adsorbate-free CoSi2(111) cut to expose an intact Si-Co-Si sandwich layer, surface Si atom (bonded to 3 Co and Si, and to S of the adsorbate; 0.1 Å above the adsorbate-free surface's top heavy atom; one of 2 alike) beside reacted COS (split into CO (on Co) and S (on Co and Si)), adsorbate coverage of 0.91 per nm²; r2SCAN+rVV10 (remark: other products may be lower); length of the shortest silicon–cobalt bond 2.26 angstrom; d_max(Si–Co) 2.32 angstrom; bond distance R(Si–Si) 2.60 angstrom; interatomic distance of the Si-S bond (substrate to adsorbate) 2.34 angstrom